Computed values

Compound & Symmetry & Case & Functional & Result \\
\hline
monoclinic AlCuMgCa & C2/m, no. 12 & - & r2SCAN & color coordinate L* 87; a* (CIELAB colour) 1; CIELAB b* 1; CIELAB chroma C* 1 \\
Ba2InGe3 & Cm & - & r2SCAN & mean atomic volume 29.9 Å³ per atom \\
tetragonal C$_{16}$H$_{20}$Fe$_4$MoN$_4$O$_{20}$ & I$\bar{4}$2m, no. 121 & - & r2SCAN+rVV10 & electron effective mass for density of states calculations 11 m₀; effective density of states at the conduction band edge at 300 K 9.2e+20 cm^-3; CB1–CB2 separation within the CBM spin channel 0.39 eV; m$_h$* 18 m₀; m$_{dh}$* 10 m₀; N$_V$ (300 K) 8e+20 cm^-3 \\
Li2MgCdCl6 & R3 & - & r2SCAN with spin–orbit coupling & spin-orbit-induced spin splitting in the valence band 21 meV; conduction-band spin splitting 0.00 meV \\
monoclinic CrFeTlF$_6$ & Cc, no. 9 & - & r2SCAN+U & absolute local spin moment on Fe including SOC 3.49 μ_B; absolute local spin moment on Cr including SOC 2.41 μ_B; total spin moment M$_{spin}$ with spin–orbit coupling (SOC) 7.00 μB per formula unit \\
In8SnBi2 & Immm & - & r2SCAN & ρλ product along the least favorable axis 18.7 ×10⁻¹⁶ Ω m² \\
tetragonal Ga$_2$Pd$_7$Sc & I4/mmm, no. 139 & - & r2SCAN & C11 205 GPa; C12 123 GPa; C13 128 GPa; C33 196 GPa; C44 52.9 GPa; C66 70.8 GPa \\
cubic RuNaRb$_2$F$_6$ & Fm$\bar{3}$m, no. 225 & 99Ru Mössbauer parameters & r2SCAN & Ru isomer shift δ (vs. Ru metal) -0.75 mm/s; electric quadrupole interaction parameter eQV_zz for ruthenium -1.85 mm/s; EFG tensor eigenvalue V$_{zz}$ for Ru -23.8 ×10²¹ V/m²; electric field gradient asymmetry η at the ruthenium nucleus 0.00 \\
triclinic AuZnAg$_2$F$_6$ & P$\bar{1}$, no. 2 & - & r2SCAN & nearest-neighbour bond length d(Zn–F) 1.94 Å; nearest-neighbour bond length d(Au–F) 2.05 Å; nearest-neighbour bond length d(Ag–F) 2.27 Å \\
monoclinic Be$_2$RbCsBr$_6$ & C2/c, no. 15 & - & HSE06 & calculated energy gap 5.67 eV \\
SrIn3Ga2 & Immm & - & r2SCAN & NN Ga–Ga separation 2.58 Å; nearest-neighbour bond length d(In–Ga) 2.79 Å; nearest-neighbour bond length d(Sr–Ga) 3.39 Å \\
monoclinic MoTe$_2$ & C2/m, no. 12 & - & r2SCAN+rVV10 & EFG tensor eigenvalue V$_{zz}$ for Mo -8.14 ×10²¹ V/m²; electric field gradient asymmetry η at the molybdenum nucleus 0.71; magnitude of the Mo quadrupole coupling constant 4.33 MHz; maximum molybdenum nuclear quadrupole resonance (NQR) frequency 1.20 MHz \\
orthorhombic Al$_4$Ba$_7$Si$_9$ & Fmm2, no. 42 & - & HSE06 & calculated energy gap 0.00 eV \\
Ra2PoO4 & I4/mmm & - & r2SCAN & VB1–VB2 splitting 2.36 eV \\
monoclinic GaAu$_4$Ag$_2$ & C2/m, no. 12 & - & r2SCAN & nearest-neighbour bond length d(Au–Ga) 2.62 Å; nearest-neighbour bond length d(Ag–Au) 2.82 Å \\
monoclinic PaAgNa$_2$Cl$_8$ & P2/m, no. 10 & - & HSE06 & calculated minimum direct energy gap 2.08 eV; calculated band gap including spin-orbit coupling 1.85 eV; calculated direct band gap with SOC 1.89 eV \\
monoclinic Bi$_2$NaRbO$_4$ & C2, no. 5 & - & r2SCAN & calculated energy gap 2.47 eV \\
trigonal Pt$_2$FeO$_6$ & P$\bar{3}$1m, no. 162 & - & r2SCAN & ρλ product along the least favorable axis 69.4 ×10⁻¹⁶ Ω m²; current spin polarisation P -98 % \\
hexagonal NiBaNaH$_3$ & P6$_3$/mmc, no. 194 & - & r2SCAN & magnitude of the Ba quadrupole coupling constant 85.6 MHz; maximum barium nuclear quadrupole resonance (NQR) frequency 42.8 MHz; EFG tensor eigenvalue V$_{zz}$ for Ni 16.9 ×10²¹ V/m²; electric field gradient asymmetry η at the nickel nucleus 0.00; magnitude of the Ni quadrupole coupling constant 66.3 MHz; maximum nickel nuclear quadrupole resonance (NQR) frequency 33.2 MHz \\
trigonal MoAgRbCl$_6$ & P312, no. 149 & - & r2SCAN+U+rVV10 & EFG tensor eigenvalue V$_{zz}$ for Rb -2.66 ×10²¹ V/m²; electric field gradient asymmetry η at the rubidium nucleus 0.00; magnitude of the Rb quadrupole coupling constant 8.59 MHz; maximum rubidium nuclear quadrupole resonance (NQR) frequency 4.30 MHz; EFG tensor eigenvalue V$_{zz}$ for Ag 2.57 ×10²¹ V/m²; electric field gradient asymmetry η at the silver nucleus 0.00 \\
triclinic C$_{15}$H$_{14}$O$_5$S & P$\bar{1}$, no. 2 & - & r2SCAN+rVV10 & hole effective mass at 2° from the b axis 25 m₀; hole effective mass at 17° from the a axis 34 m₀ \\
orthorhombic FeW$_3$ & Cmmm, no. 65 & - & r2SCAN & formation enthalpy 0.11 eV atom⁻¹ \\
monoclinic CoGeSe & P2$_1$, no. 4 & - & r2SCAN & modulus of rigidity 91.3 GPa; Young's modulus 220 GPa; Poisson's ratio σ 0.20; density ρ 7.38 g/cm^3; hydrostatic bulk modulus 123 GPa; universal anisotropy index A^U 0.40 \\
orthorhombic RuTi$_2$Hf & Immm, no. 71 & - & r2SCAN & mean Bader atomic volume of hafnium 17.1 Å³; mean Bader atomic volume of titanium 13.2 Å³; mean Bader atomic volume of ruthenium 24.5 Å³ \\